Calculated properties

| compound | symmetry | system | method | result |
|---|---|---|---|---|
| Rb2GeBr6(1 1 1) | Fm-3m | - | r2SCAN+rVV10 | specific surface energy 0.16 J/m2 |
| K3SbTe3 | P213 | - | r2SCAN+rVV10 | mass density 3.78 g/cm^3; E_hull (compound itself excluded from the hull) -56 meV per atom; atomization energy per atom 2.80 eV/atom |
| ScTi2B6 | P6/mmm | - | r2SCAN meta-GGA | rigidity modulus 250 GPa; Young's modulus E 555 GPa |
| TiNb2SbTe6 | Fmm2 | - | r2SCAN+rVV10 | rigidity modulus 68 GPa; Young's modulus E 164 GPa |
| Ca8FeGe(1 0 9) | P4/nmm | - | r2SCAN meta-GGA | E_vac − EF 3.14 eV |
| ScW2C3 | P63/mmc | - | linear response in r2SCAN | r2SCAN electron-phonon coupling strength 0.81 |
| Tm2BiO2 | I4/mmm | - | Meep, on r2SCAN | wire-grid PER at 365 nm 9.9 dB; pass-axis transmittance of the wire grid at 365 nm 80 % |
| Ta2MoCN2 | P3m1 | - | Meep, on r2SCAN | wire-grid PER at 365 nm 49.8 dB; pass-axis transmittance of the wire grid at 365 nm 58 % |
| Ga5P3Se3(0 1 0) | Pmm2 | - | r2SCAN+rVV10 | specific surface energy 0.79 J/m2 |
| Si3O6I | C2/m | - | G₀W₀@r2SCAN | calculated Eg,dir − Eg (G0W0, no excitonic effects) 0.10 eV |
| Tl4AgGaTe4 | P-42m | - | r2SCAN meta-GGA | mass density 7.17 g/cm^3; atomization energy per atom 2.64 eV/atom |
| TbThSe2 | R-3m | (10-17) surface | GGA-PBEsol | specific surface energy 0.91 J/m2 |